DFT results

r²SCAN run on a-InGaZnO4 obtained at a quenching rate of 3 K ps⁻¹, Zn atom (bonded to 4 O; 3.95 Å from the defect) at an O vacancy (charge 0; the missing O was bonded to 2 In, 1 Ga and 1 Zn; nearest metals Ga at 1.5 Å, Zn at 1.8 Å, In at 2.0 Å, In at 2.5 Å and Zn at 3.3 Å) (remark: such values missed their lab check; a learned potential made the glass) finished: ⁶⁷Zn quadrupolar coupling constant C_Q = -16.7 MHz, quadrupole asymmetry parameter η = 0.24